We ran r2SCANh on RbCdYF6 (space group P312) and found that its calculated smallest direct gap is 6.875 eV.
We ran DFT (r2SCAN) on ordered AlP0.8As0.2 (space group Imm2) and found that its lattice constant a is 3.898 Å, its lattice constant b is 19.49 Å, its lattice constant c is 5.510 Å, its density is 2.647 g/cm³, its mean distance to the nearest neighbour is 2.377 Å and its shortest distance from Al to its first shell of neighbours is 2.368 Å.
We ran PET-OMat-S (machine-learned potential) on BeCdGe2As4 (space group I-4) and found that its volume is 23.2 Å³ per atom.
We ran revTPSS on Sr2RuRhGe2 (space group P-4m2) and found that its energy of formation is -0.61 eV per atom.